polar Pca2₁ HfO2 with anion-site N at 3.12% and charge-compensating O vacancies at 1.56% of the O sites, mechanically free, Hf32O61N2 cell, monodomain, long axis as 1, polarization as 3, sign of P taken from the fluorite reference | DFT (r2SCAN) (remark: not checked against measurements) | piezoelectric constant d33: -1.0 pm/V | piezoelectric constant d31: -3.1 pm/V | piezoelectric constant d32: -1.7 pm/V | piezoelectric constant d15: -2.5 pm/V | piezoelectric constant d24: 6.7 pm/V | piezoelectric constant d33,f of a clamped film (along c): -2.35 pm/V
Al0.83Sc0.17N (wurtzite), Gd content 8.33% of cation sites, cell and ions relaxed to zero stress, one Al36Sc8Gd4N48 SQS cell, single ferroelectric domain | hybrid DFT (HSE06) (remark: the same calculation in r2SCAN+rVV10 missed its lab check) | piezoelectric constant d33: 13.6 pm/V | piezoelectric constant d31: -5.3 pm/V | piezoelectric constant d15: -3.2 pm/V | piezoelectric constant d33,f of a clamped film (along c): 8.37 pm/V
HfO2:Ti (Pca2₁, Ti on 9.38% of cation sites), zero external stress, one Hf29Ti3O64 SQS supercell, one domain, index 1 for the long axis and 3 for the polar axis, pointing along P relative to fluorite | DFT (PBEsol) (remark: not checked against measurements) | piezoelectric constant d33: -3.0 pm/V | piezoelectric constant d31: -9.1 pm/V | piezoelectric constant d32: -2.4 pm/V | piezoelectric constant d15: -6.9 pm/V | piezoelectric constant d24: 7.0 pm/V | piezoelectric constant d33,f of a clamped film (along c): -5.57 pm/V
Pca2₁ Hf0.5Zr0.5O2 with 6.25% Be on cation sites, compensated by vacancies on 3.12% of O sites, zero external stress, one Hf15Zr15Be2O62 SQS supercell, one domain, index 1 for the long axis and 3 for the polar axis, pointing along P relative to fluorite | r2SCAN+rVV10 (remark: not checked against measurements) | piezoelectric constant d33: -0.4 pm/V | piezoelectric constant d31: -1.5 pm/V | piezoelectric constant d32: -2.0 pm/V | piezoelectric constant d15: 0.4 pm/V | piezoelectric constant d24: 10.7 pm/V | piezoelectric constant d33,f of a clamped film (along c): -1.52 pm/V
wurtzite GaN alloyed with Mg and Ti at 16.7% and 16.7% of the cation sites, respectively, cell and ions relaxed to zero stress, one Ga32Mg8Ti8N48 SQS cell, single ferroelectric domain | DFT-LDA (remark: the same calculation in r2SCAN+rVV10 missed its lab check) | piezoelectric constant d33: 6.5 pm/V | piezoelectric constant d31: -2.8 pm/V | piezoelectric constant d15: -3.3 pm/V | piezoelectric constant d33,f of a clamped film (along c): 4.24 pm/V
wurtzite GaN alloyed with Sr and Hf at 25% and 25% of the cation sites, respectively, cell and ions relaxed to zero stress, one Ga24Sr12Hf12N48 SQS cell, single ferroelectric domain | DFT (r2SCAN) (remark: the same calculation in r2SCAN+rVV10 missed its lab check; uncertain, as one strain is very soft) | piezoelectric constant d33: 16.7 pm/V | piezoelectric constant d31: -6.4 pm/V | piezoelectric constant d15: -4.6 pm/V
wurtzite polymorph of Al0.67Sc0.33N with P substituting for 8.33 of every 100 anions, cell and ions relaxed to zero stress, one Al32Sc16P4N44 SQS cell, single ferroelectric domain | r2SCAN+rVV10 (remark: this method missed its lab check) | piezoelectric constant d33: 12.1 pm/V | piezoelectric constant d31: -4.6 pm/V | piezoelectric constant d15: -2.5 pm/V | piezoelectric constant d33,f of a clamped film (along c): 7.80 pm/V
wurtzite ZnO with Li on 4.17% of the cation sites and Y on 4.17% of the cation sites, stress-free, one quasi-random Zn44Li2Y2O48 cell, single domain | DFT (r2SCAN) (remark: the same calculation in r2SCAN+rVV10 missed its lab check) | piezoelectric constant d33: 17.3 pm/V | piezoelectric constant d31: -8.1 pm/V | piezoelectric constant d15: -13.4 pm/V | piezoelectric constant d33,f of a clamped film (along c): 8.02 pm/V
wurtzite ZnO alloyed with Li and Ga at 8.33% and 8.33% of the cation sites, respectively, cell and ions relaxed to zero stress, one Zn40Li4Ga4O48 SQS cell, single ferroelectric domain | hybrid DFT (HSE06) (remark: the same calculation in r2SCAN+rVV10 missed its lab check) | piezoelectric constant d33: 10.6 pm/V | piezoelectric constant d31: -5.0 pm/V | piezoelectric constant d15: -9.7 pm/V | piezoelectric constant d33,f of a clamped film (along c): 5.82 pm/V
wurtzite GaN with Sr on 12.5% of the cation sites and Zr on 12.5% of the cation sites, stress-free, one quasi-random Ga36Sr6Zr6N48 cell, single domain | DFT (PBEsol) (remark: the same calculation in r2SCAN+rVV10 missed its lab check) | piezoelectric constant d33: 6.8 pm/V | piezoelectric constant d31: -3.2 pm/V | piezoelectric constant d15: -4.9 pm/V | piezoelectric constant d33,f of a clamped film (along c): 4.09 pm/V
polar orthorhombic (Pca21) Hf0.5Zr0.5O2 with Ce on 25% of the cation sites, stress-free, one quasi-random Hf12Zr12Ce8O64 cell, single domain, axis 1 the long one and 3 along the polarization as counted from fluorite | r2SCAN+rVV10 (remark: not checked against measurements; functionals disagree widely) | piezoelectric constant d33: -2.6 pm/V | piezoelectric constant d33,f of a clamped film (along c): -3.45 pm/V
Pca2_1 Hf0.5Zr0.5O2:(Y,Ce) with 12.5% Y and 6.25% Ce on the cation sublattice and 3.12% charge-compensating V_O on the O sublattice, zero external stress, one Hf13Zr13Y4Ce2O62 SQS supercell, one domain, index 1 for the long axis and 3 for the polar axis, pointing along P relative to fluorite | DFT (r2SCAN) (remark: not checked against measurements; the polar phase is strongly distorted; a more distorted form of the stress-free polar phase is lower; functionals disagree widely) | piezoelectric constant d33: -0.8 pm/V | piezoelectric constant d33,f of a clamped film (along c): -0.82 pm/V
Hf0.5Zr0.5O2:Ti (Pca2₁, Ti on 9.38% of cation sites), zero external stress, one Zr15Hf14Ti3O64 SQS supercell, one domain, index 1 for the long axis and 3 for the polar axis, pointing along P relative to fluorite | hybrid DFT (HSE06) (remark: not checked against measurements) | piezoelectric constant d33: -2.2 pm/V | piezoelectric constant d31: -10.5 pm/V | piezoelectric constant d32: -1.6 pm/V | piezoelectric constant d15: -9.5 pm/V | piezoelectric constant d24: 6.8 pm/V | piezoelectric constant d33,f of a clamped film (along c): -4.50 pm/V
wurtzite GaN alloyed with Ca and Ge at 25% and 25% of the cation sites, respectively, cell and ions relaxed to zero stress, one Ga24Ca12Ge12N48 SQS cell, single ferroelectric domain | DFT (PBEsol) (remark: the same calculation in r2SCAN+rVV10 missed its lab check) | piezoelectric constant d33: 7.9 pm/V | piezoelectric constant d31: -3.6 pm/V | piezoelectric constant d15: -3.7 pm/V | piezoelectric constant d33,f of a clamped film (along c): 4.78 pm/V
Pca2₁ ZrO2 with 3.12% Co on cation sites, compensated by vacancies on 1.56% of O sites, zero external stress, one Zr31CoO63 SQS supercell, one domain, index 1 for the long axis and 3 for the polar axis, pointing along P relative to fluorite | DFT-LDA (remark: not checked against measurements; the gap is narrow, which makes responses unsure) | piezoelectric constant d33: -3.4 pm/V | piezoelectric constant d31: -0.7 pm/V | piezoelectric constant d32: -3.5 pm/V | piezoelectric constant d15: -2.3 pm/V | piezoelectric constant d24: 9.4 pm/V | piezoelectric constant d33,f of a clamped film (along c): -4.83 pm/V
AlN (wurtzite), Nd content 4.17% of cation sites, cell and ions relaxed to zero stress, one Al46Nd2N48 SQS cell, single ferroelectric domain | r2SCAN+rVV10 (remark: this method missed its lab check) | piezoelectric constant d33: 5.6 pm/V | piezoelectric constant d31: -2.3 pm/V | piezoelectric constant d15: -3.4 pm/V | piezoelectric constant d33,f of a clamped film (along c): 4.21 pm/V
Al0.67Sc0.33N (wurtzite), In content 8.33% of cation sites, cell and ions relaxed to zero stress, one Al28Sc16In4N48 SQS cell, single ferroelectric domain | hybrid DFT (HSE06) (remark: the same calculation in r2SCAN+rVV10 missed its lab check) | piezoelectric constant d33: 20.1 pm/V | piezoelectric constant d31: -7.4 pm/V | piezoelectric constant d15: -2.7 pm/V | piezoelectric constant d33,f of a clamped film (along c): 11.01 pm/V
HfO2:Te (Pca2₁, Te on 12.5% of cation sites), zero external stress, one Hf28Te4O64 SQS supercell, one domain, index 1 for the long axis and 3 for the polar axis, pointing along P relative to fluorite | DFT (r2SCAN) (remark: not checked against measurements; functionals disagree widely) | piezoelectric constant d33: -0.1 pm/V | piezoelectric constant d33,f of a clamped film (along c): -1.77 pm/V
wurtzite GaN with Sb on 8.33% of the cation sites, stress-free, one quasi-random Ga44Sb4N48 cell, single domain | r2SCAN+rVV10 (remark: this method missed its lab check) | piezoelectric constant d33: 0.5 pm/V | piezoelectric constant d31: -0.1 pm/V | piezoelectric constant d15: -3.2 pm/V | piezoelectric constant d33,f of a clamped film (along c): 0.45 pm/V
polar orthorhombic (Pca21) Hf0.5Zr0.5O2 with Se on 3.12% of the anion sites, stress-free, one quasi-random Hf16Zr16O62Se2 cell, single domain, axis 1 the long one and 3 along the polarization as counted from fluorite | r2SCAN+rVV10 (remark: not checked against measurements) | piezoelectric constant d33: -3.3 pm/V | piezoelectric constant d31: -0.6 pm/V | piezoelectric constant d32: -4.4 pm/V | piezoelectric constant d15: -2.8 pm/V | piezoelectric constant d24: 8.9 pm/V | piezoelectric constant d33,f of a clamped film (along c): -5.07 pm/V
wurtzite Al0.75Sc0.25N alloyed with Zn and Si at 4.17% and 4.17% of the cation sites, respectively, cell and ions relaxed to zero stress, one Al32Sc12Si2Zn2N48 SQS cell, single ferroelectric domain | DFT-LDA (remark: the same calculation in r2SCAN+rVV10 missed its lab check) | piezoelectric constant d33: 18.4 pm/V | piezoelectric constant d31: -6.8 pm/V | piezoelectric constant d15: -3.1 pm/V | piezoelectric constant d33,f of a clamped film (along c): 10.46 pm/V
Al0.83Sc0.17N (wurtzite), Y content 2.08% of cation sites, cell and ions relaxed to zero stress, one Al39Sc8YN48 SQS cell, single ferroelectric domain | hybrid DFT (HSE06) (remark: the same calculation in r2SCAN+rVV10 missed its lab check) | piezoelectric constant d33: 11.0 pm/V | piezoelectric constant d31: -4.2 pm/V | piezoelectric constant d15: -3.0 pm/V | piezoelectric constant d33,f of a clamped film (along c): 7.11 pm/V
wurtzite Al0.67Sc0.33N alloyed with Ca and Hf at 2.08% and 2.08% of the cation sites, respectively, cell and ions relaxed to zero stress, one Al30Sc16HfCaN48 SQS cell, single ferroelectric domain | DFT (r2SCAN) (remark: the same calculation in r2SCAN+rVV10 missed its lab check) | piezoelectric constant d33: 22.8 pm/V | piezoelectric constant d31: -8.2 pm/V | piezoelectric constant d15: -2.3 pm/V | piezoelectric constant d33,f of a clamped film (along c): 12.22 pm/V
Pca2₁ HfO2 with 6.25% In on cation sites, compensated by vacancies on 1.56% of O sites, zero external stress, one Hf30In2O63 SQS supercell, one domain, index 1 for the long axis and 3 for the polar axis, pointing along P relative to fluorite | r2SCAN+rVV10 (remark: not checked against measurements) | piezoelectric constant d33: -1.7 pm/V | piezoelectric constant d31: -2.4 pm/V | piezoelectric constant d32: -1.5 pm/V | piezoelectric constant d15: -1.6 pm/V | piezoelectric constant d24: 6.6 pm/V | piezoelectric constant d33,f of a clamped film (along c): -2.92 pm/V
Pca2_1 ZrO2:(La,Al) with 6.25% La and 6.25% Al on the cation sublattice and 3.12% charge-compensating V_O on the O sublattice, zero external stress, one Zr28La2Al2O62 SQS supercell, one domain, index 1 for the long axis and 3 for the polar axis, pointing along P relative to fluorite | r2SCAN+rVV10 (remark: not checked against measurements; the polar phase is strongly distorted) | piezoelectric constant d33: -3.2 pm/V | piezoelectric constant d31: 5.3 pm/V | piezoelectric constant d32: -7.7 pm/V | piezoelectric constant d15: 2.4 pm/V | piezoelectric constant d24: 19.7 pm/V | piezoelectric constant d33,f of a clamped film (along c): -4.23 pm/V
wurtzite AlN with Ca on 16.7% of the cation sites and Si on 16.7% of the cation sites, stress-free, one quasi-random Al32Ca8Si8N48 cell, single domain | r2SCAN+rVV10 (remark: this method missed its lab check; functionals disagree widely) | piezoelectric constant d33: 5.2 pm/V | piezoelectric constant d33,f of a clamped film (along c): 3.51 pm/V
wurtzite GaN with Be on 16.7% of the cation sites and Si on 16.7% of the cation sites, stress-free, one quasi-random Ga32Be8Si8N48 cell, single domain | hybrid DFT (HSE06) (remark: the same calculation in r2SCAN+rVV10 missed its lab check) | piezoelectric constant d33: 1.9 pm/V | piezoelectric constant d31: -0.8 pm/V | piezoelectric constant d15: -1.5 pm/V | piezoelectric constant d33,f of a clamped film (along c): 1.51 pm/V
Hf0.25Zr0.75O2:Ge (Pca2₁, Ge on 3.12% of cation sites), zero external stress, one Zr24Hf7GeO64 SQS supercell, one domain, index 1 for the long axis and 3 for the polar axis, pointing along P relative to fluorite | DFT (PBEsol) (remark: not checked against measurements) | piezoelectric constant d33: -2.4 pm/V | piezoelectric constant d31: -3.6 pm/V | piezoelectric constant d32: -2.6 pm/V | piezoelectric constant d15: -4.0 pm/V | piezoelectric constant d24: 10.3 pm/V | piezoelectric constant d33,f of a clamped film (along c): -4.27 pm/V
GaN (wurtzite), In content 25% of cation sites, cell and ions relaxed to zero stress, one Ga36In12N48 SQS cell, single ferroelectric domain | DFT (PBEsol) (remark: the same calculation in r2SCAN+rVV10 missed its lab check) | piezoelectric constant d33: 3.9 pm/V | piezoelectric constant d31: -2.0 pm/V | piezoelectric constant d15: -4.3 pm/V | piezoelectric constant d33,f of a clamped film (along c): 2.72 pm/V
wurtzite ZnO with Na on 16.7% of the cation sites and Ga on 16.7% of the cation sites, stress-free, one quasi-random Zn32Na8Ga8O48 cell, single domain | hybrid DFT (HSE06) (remark: the same calculation in r2SCAN+rVV10 missed its lab check) | piezoelectric constant d33: 11.1 pm/V | piezoelectric constant d31: -5.2 pm/V | piezoelectric constant d15: -9.4 pm/V | piezoelectric constant d33,f of a clamped film (along c): 6.08 pm/V
ZrO2 (polar orthorhombic, No. 29) doped with Y and Nb on 3.12% and 3.12% of the cation sites respectively, zero external stress, one Zr30YNbO64 SQS supercell, one domain, index 1 for the long axis and 3 for the polar axis, pointing along P relative to fluorite | DFT (r2SCAN) (remark: not checked against measurements) | piezoelectric constant d33: -1.9 pm/V | piezoelectric constant d31: -4.6 pm/V | piezoelectric constant d32: -2.9 pm/V | piezoelectric constant d15: -4.0 pm/V | piezoelectric constant d24: 9.1 pm/V | piezoelectric constant d33,f of a clamped film (along c): -4.13 pm/V
wurtzite Al0.75Sc0.25N alloyed with Mg and Si at 8.33% and 8.33% of the cation sites, respectively, cell and ions relaxed to zero stress, one Al28Sc12Si4Mg4N48 SQS cell, single ferroelectric domain | DFT (PBEsol) (remark: the same calculation in r2SCAN+rVV10 missed its lab check) | piezoelectric constant d33: 19.3 pm/V | piezoelectric constant d31: -7.1 pm/V | piezoelectric constant d15: -3.1 pm/V | piezoelectric constant d33,f of a clamped film (along c): 11.18 pm/V